DFT results

## gas-phase reaction Al(EtCp) → Al(CH3) + cyclo[C(CH2)CHCHCHCH]
RPBE//PBE0-D3(BJ) results
remark: the same calculation in ωB97M-V missed its lab check on main-group barriers
activation enthalpy at 298 K (one step): 222.9 kJ mol⁻¹

## gaseous MnBr3, name: manganese tribromide
r²SCAN-D4//ωB97X-D3(BJ) results
remark: not checked against measurements
first vertical ionization energy: 9.75 eV
adiabatic ionisation potential (AIP) for forming the rearranged cation: 9.96 eV
vertical first electron affinity: 3.61 eV
electron affinity (adiabatic): 4.13 eV
vertical detachment energy of the anion: 4.44 eV

## neutral Na atom interacting with a neutral Br atom in vacuum, lowest electronic state found, relative to the separated-atom limit
scalar-relativistic MP2 results
remark: not checked against measurements
E_int at R = 0.2 Å: 7404.5 eV
E_int at R = 0.25 Å: 4671.3 eV
E_int at R = 0.3 Å: 3062.6 eV
E_int at R = 0.35 Å: 2080.0 eV
E_int at R = 0.4 Å: 1461.6 eV
E_int at R = 0.45 Å: 1061.8 eV

## a-InGaZnO4 at a low density of 4.75 g/cm³, Ga atom (bonded to 4 O; to 5 O without the defect; 2.03 Å from the defect) at an O vacancy (charge 0; the missing O was bonded to 3 In and 1 Ga; nearest metals In at 2.0 Å, Ga at 2.0 Å, In at 2.2 Å, In at 2.5 Å and Zn at 3.5 Å)
r²SCAN results
remark: such values missed their lab check; a learned potential made the glass
quadrupole interaction constant C_Q of the ⁷¹Ga nucleus: 11.3 MHz
quadrupolar asymmetry parameter ηQ: 0.54

## GeO2 (amorphous), reaction Ge-O + HF → Ge-F + H-O of one molecule with one Ge-O bond, single typical site: bond length 1.75 Å, Ge under attack with 4 O neighbors, departing O with 2 Ge neighbors and a bond angle of 132°
r²SCAN+rVV10 results
remark: not checked against measurements; a learned potential made the glass
pre-reactive complex energy relative to the separated reactants (free molecule and empty glass): -0.40 eV

## β-Si3N4 (P63/m), N_Si, lowest-energy configuration for each charge state
HSE results
remark: not checked against measurements
E_f(strained) − E_f(unstrained) for q = +1 at EF = E_VBM, hydrostatic ΔV/V0 = -1.5%: -279 meV
E_f(strained) − E_f(unstrained) for q = +1 at EF = E_VBM, hydrostatic ΔV/V0 = +1.5%: 266 meV
change in defect formation energy at -2% biaxial strain in the (001) plane for charge state +1, with the Fermi level at the VBM: -592 meV
change in defect formation energy at +2% biaxial strain in the (001) plane for charge state +1, with the Fermi level at the VBM: 496 meV
formation enthalpy change of the defect in charge state +1 with uniaxial loading along [100] to -1% strain, preferred orientation, Fermi energy at the valence-band edge: -97 meV
formation enthalpy change of the defect in charge state +1 with uniaxial loading along [100] to +1% strain, preferred orientation, Fermi energy at the valence-band edge: 60 meV

## WSi2 (I4/mmm), (103) surface, C11b structure, 16.2 Å slab, relaxed in the 1×1 cell, cut between atomic planes 2.00 Å apart, with W and Si outermost on both sides, for the Si atom 2.06 Å below the outermost atom
r²SCAN results
outward relaxation relative to the bulk-terminated position: 0.00 Å
in-plane shift Δr∥ from the bulk lattice site: 0.00 Å
partial charge from Bader analysis: 0.03 e
minimum Si-W distance: 2.522 Å

## (001)-(2×1) surface of Si, clean away from the reaction site, reaction SiH3* → SiH2* + H* (decomposition of an adsorbed fragment; the group's H moves to a surface Si atom that is three or more bonds from its site, and its Si atom bonds to a surface Ge atom that is bonded to its site) at the two atoms of one dimer (Si-SiH3 and Ge-H), 2.36 nm² surface cell
r²SCAN+rVV10 results
remark: a bare dimer is flat rather than buckled in some state
zero-point energy correction to the reaction energy: 0.00 eV